Q: What does DFT-PBEsol give for Sb on the Ge site in GeSi2N4 (Cc) (1 in 4) (remark: doubtful)?
A: The total magnetization of the cell is 0.926 μ_B.

Q: What does DFT-PBE give for Cl on the S site in Cs4SnS4 (P-43m) (1 in 16)?
A: The total magnetization of the cell is 0.999 μ_B and the highest spin magnetic moment among all atomic sites is 0.208 μ_B.

Q: What does DFT-r2SCAN give for neutral antisite Ru on the Sb sublattice in marcasite-type RuSb2 (Pnnm) (24-atom cell)?
A: The total magnetization of the cell is 1 μ_B and the highest spin magnetic moment among all atomic sites is 0.912 μ_B.

Q: What does DFT-PBE give for a neutral Al-site vacancy (next to 1 Al and 3 Se) in a sheet of Al2SeS (36-atom cell)?
A: The total magnetization of the cell is 0.994 μ_B and the highest spin magnetic moment among all atomic sites is 0.100 μ_B.

Q: What does PBE+U give for N substituting for O (4-fold site) in LiMnVO4 (Cmcm) (4.17% N) (remark: not the ground state)?
A: The total magnetization of the cell is 29 μ_B and the highest spin magnetic moment among all atomic sites is 4.606 μ_B.

Q: What does PBE+D3(BJ) give for Cl on the Se site (site 1 of 6) in Mo2Se3Te (P3m1) (5.56% Cl) (remark: doubtful)?
A: The total magnetization of the cell is 0.251 μ_B and the highest spin magnetic moment among all atomic sites is 0.062 μ_B.

Task: estimate the SCAN result for a neutral N-site vacancy (next to 3 Si) in Ge3Si3N8 (R3) (28-atom cell).
Answer: total magnetization of the cell 1 μ_B and highest spin magnetic moment among all atomic sites 0.106 μ_B

Q: What does vdW-DF give for a neutral In-site vacancy in calcite-type InBO3 (R-3c) (40-atom cell)?
A: The total magnetization of the cell is 3 μ_B and the highest spin magnetic moment among all atomic sites is 0.292 μ_B.